DFT results

formula; symmetry; theory; result
LaMgPd2Ge2; P-3m1; r2SCAN; "interband ε2 (3 eV) 8.6; interband ε2 (5 eV) 7.6"
Ba3InPu2O9; P-3m1; r2SCAN; formation energy -3.00 eV per atom
Li4SeO5; C2/c; r2SCAN; "hole mass (at 12° from [10−1]) 1.4 m_e; hole mass (along b) 4.6 m_e; hole mass (at 19° from [101]) 6.2 m_e"
YCu6O8Br; Fm-3m; r2SCAN; volume 12.2 Å³ per atom